Computed values

We ran DFT (PBE) on Ti$_3$ZrO$_8$ (I-42m, tetragonal) and found that its hole effective mass (harmonic mean over directions) is 1.419 m₀.
When a Zn$_3$Cd$_2$S$_3$Te$_2$(11-20) slab (R3m, rhombohedral) (4.1 Å thick film) is calculated with DFT (PBEsol), the average nearest-neighbor distance ⟨d$_{NN}$⟩ is 2.353 Å, the slab thickness between the outermost nuclei is 3.191 Å and the shortest interatomic contact is 2.239 Å.
We ran DFT (PBE) on a Hg-on-In substitution in InSc$_3$N$_4$ (I4/mmm, tetragonal) (1 out of 4) and found that its substitution energy is 3.0 eV.
We ran MS2 on a neutral O-site vacancy (site 5 of 5) in SnTiPb$_2$O$_6$ (Amm2, orthorhombic) (30-atom simulation cell, with respect to the elemental phases) (remark: doubtful: it includes the strain energy of another functional's geometry) and found that its E$_f$ is 3.2 eV.
We ran DFT (PBEsol) on a 2D form of TiWSe$_4$ and found that its average nearest-neighbor distance ⟨d$_{NN}$⟩ is 2.526 Å, its distance between the outermost atomic planes is 3.346 Å, its b-axis lattice constant is 5.845 Å and its average distance between Se and its 3 nearest neighbours is 2.540 Å.
We ran DFT (PBE) on an AlSc$_4$N$_5$(100) slab (C2/m, monoclinic) (13.6 Å thick film) and found that its work function Φ is 3.2 eV.
We ran DFT (PBE) on a (001) surface slab of Cu$_4$Pt (approx. thickness: 13 Å, orientation: {110} (parent cubic basis), substitution: Ni for outermost Cu) and found that its work function Φ is 4.2 eV.
We ran revPBE on a NiPdCoMn(110) slab (Pmm2, orthorhombic) (4.2 Å thick film) and found that its work function Φ is 4.5 eV.
We ran DFT (PBE) on a neutral Al-site vacancy (site 3 of 3) in AlGaSb$_2$ (P3m1, trigonal) (36 atoms per supercell) and found that its largest atomic spin magnetic moment is 0.093 μ_B.
We ran r2SCAN meta-GGA on a B8 MgTe(10-10) slab (7.2 Å thick film) and found that its average nearest-neighbor distance ⟨d$_{NN}$⟩ is 2.918 Å, its slab thickness between the outermost nuclei is 6.049 Å and its shortest interatomic contact is 2.909 Å.
When a vacancy-ordered double perovskite PbCs$_2$Cl$_6$(110) slab (15.3 Å thick film) is calculated with DFT (PBE), the CBM depth below vacuum is 5.9 eV.
When a TiHf$_2$C$_3$(001) slab (Immm, orthorhombic) (9.6 Å thick film) is calculated with DFT (PBE) (remark: doubtful: it includes the strain energy of another functional's geometry), the specific surface energy is 3.6 J/m2.